Computed values

| compound | system | theory | remark | result |
|---|---|---|---|---|
| (101)-oriented alpha-cristobalite SiO$_2$ with 4.9 Q3 Si-OH surface sites per nm² | band of the O-H stretch of hydrogen-bonded OH bonded to Ge (one mode per cell) at the reacting site after the step Ge-O-H* + HfCl4 → Ge-O-HfCl3* + HCl (earlier: GeCl4 binds at O-H and loses Cl as HCl, then H2O replaces the grafted group's Cl with OH, releasing HCl (three times)), cell area 1.6 nm² | GGA-PBEsol | the product may have lower forms | average length of the stretching bonds 1.013 Å |
| dissociation of adsorbed Rh(PF$_3$) into Rh* and PF$_3$* on Rh(100) | - | harmonic transition-state theory on optB88-vdW//rev-vdW-DF2 | the same calculation in rev-vdW-DF2 missed its lab check on barriers; the saddle is mainly another motion than the bond's breaking | log₁₀(k_−1/s⁻¹), reverse step, per site with θ = 1 for each reacting adsorbate, T = 300 °C 10.6 |